crystal	symmetry	functional	result
YCoSn	Pnma	r²SCAN	C11 132 GPa; C12 40.6 GPa; C13 49.9 GPa; C22 169 GPa; C23 54.8 GPa; C33 115 GPa
GdRh2	Fd-3m	r²SCAN	C11 223 GPa; C12 133 GPa; C44 77.0 GPa
Pd4P	I41/a	r²SCAN	C16 17.7 GPa
TiFe12	I4/mmm	r²SCAN	C11 237 GPa; C12 126 GPa; C13 104 GPa; C33 251 GPa; C44 72.3 GPa; C66 70.1 GPa